Calculated properties

At the DFT (r2SCAN) level, Ta3Nb2IrB2 (Amm2) shows a density of 13.75 g/cm³, an energy above competing phases of 125 meV/atom, a cohesive energy of 7.60 eV/atom and a states at Fermi level of 0.47 per eV per atom.

At the r2SCAN+rVV10 level, yttrium zinc indium sulfide (YZnInS$_{4}$) (Imma, No. 74) shows a density of 4.17 g/cm³, an energy above competing phases of 126 meV/atom and a cohesive energy of 4.30 eV/atom.

According to r2SCAN+U, rubidium manganese vanadium chloride (Rb$_{2}$MnVCl$_{6}$) (Fm$\bar{3}$m, No. 225) has a density of 3.18 g/cm³ and an energy above competing phases of 21 meV/atom.

At the r2SCAN+rVV10 level, Cs2La2CoS5 (P3m1) shows a density of 4.33 g/cm³, an energy above competing phases of 83 meV/atom and a cohesive energy of 4.81 eV/atom.